Compound, Case, Method, Remark, Result
bare tungsten(110), "reaction HfCp(NMe2)3 → C11H22HfN3* + H* (by C-H scission; HfCp(NMe2)3 = (cyclopentadienyl)tris(dimethylamido)hafnium) at a full inhibitor layer of butanoic acid (bound by nPrCOOH → C4H7O* + O* + ½ H2; 4.0 per nm²), 1.48 nm² cell", r2SCAN+rVV10, -, r‡(C–H) for the reacting atoms 1.70 Å; r‡(H–W) for the reacting atoms 2.04 Å; r‡(C–W) for the reacting atoms 3.30 Å
bare ruthenium(0001), "reaction Hf(NMe2)4 → C8H23HfN4* + H* (by C-H scission; Hf(NMe2)4 = tetrakis(dimethylamido)hafnium) at a full inhibitor layer of acetic acid (bound by AcOH → C2H3O2* + ½ H2; 7.6 per nm²), less one molecule per cell,, 1.57 nm² cell", r2SCAN+rVV10, an unconfirmed saddle, r‡(C–H) for the reacting atoms 1.94 Å; r‡(H–Ru) for the reacting atoms 1.84 Å; r‡(C–Ru) for the reacting atoms 3.38 Å